r²SCAN+D3(BJ) run on Hf4SSe4Te3 in P1, Zr substituting for Hf (next to 2 Se and 4 Te), 1 in 8 finished: a = 3.810 Å, cell length b = 6.598 Å, c-axis lattice parameter = 13.45 Å, average distance from the dopant site to its 6 nearest neighbors = 2.813 Å, change in cell volume per atom = 0.021 %
r2SCAN run on BaCaZn in C2/m finished: a = 16.56 Å, cell length b = 4.543 Å, c-axis lattice parameter = 6.423 Å, density = 3.457 g cm⁻³, mean NN distance = 3.037 Å, cell angle beta (conventional cell) = 105.1 °